Simulation summary

formula  space group  system  measured  functional  formation energy per atom [eV atom⁻¹]
TlBa2TaNb2O10  Cmcm  -  -  r2SCAN meta-GGA  -2.95
Co$_3$NiCu$_8$  P3m1  -  -  r2SCAN meta-GGA  0.06
Ta5Sb4  I4/m  -  -  r2SCAN meta-GGA  -0.21
CsSc13In12Hf5Se36  P2/m  -  -  r²SCAN+rVV10  -1.42
Mg$_2$In$_3$  Cmmm  -  -  r²SCAN+rVV10  -0.12
LiCuMgGeS4  I-4  -  -  HSE06+D3  -0.96
zinc orthotellurate  R$\bar{3}$  -  -  r2SCAN meta-GGA  -1.44
Ba$_{16}$O$_{15}$(O$_2$)  R$\bar{3}$m  spin polarization neglected  -  r2SCAN meta-GGA  -2.67
Ba$_4$NiPt$_3$Si$_4$  R3  -  -  r2SCAN meta-GGA  -0.93
Nb$_{12}$Si$_{11}$B  Amm2  -  -  GGA-PBEsol  -0.64
RbZr$_4$Cl$_5$  P2/c  -  -  r²SCAN+rVV10  -1.70
ordered SnTe$_{0.25}$S$_{0.75}$  Pm  -  -  r²SCAN+rVV10  -0.43
BaSr2Fe2O6  I4/mmm  -  -  r²SCAN+U  -2.50
V5B6  Cmmm  -  -  r2SCAN meta-GGA  -0.89
MnGa$_3$Nb$_{11}$MoO$_{36}$  P1  -  -  r2SCAN meta-GGA  -2.62
cadmium tin arsenide  Pbam  -  CdSnAs2 (I-42d): formation enthalpy = -60.7 kJ/mol, or -0.157 eV/atom  r²SCAN+rVV10  -0.13
ZrNiSi  Pnma  -  -  r2SCAN meta-GGA  -0.94
Li$_2$ZnGaAlS$_5$  C2  -  -  HSEsol  -1.22
BaZr2Ir3Al3  P4/nmm  -  -  r2SCAN meta-GGA  -0.71
half-Heusler NbIrGe  -  -  -  HSE06 hybrid DFT  -0.82
Cu₂O₄PdPt  Pnnm  -  -  r2SCAN meta-GGA  -0.70
BaAgC8  P6mm  -  -  r²SCAN+rVV10  -0.06
TaNb4C5  Immm  -  -  r2SCAN meta-GGA  -0.65
Sr2Si5N8  Pnma  -  -  r²SCAN+rVV10  -1.46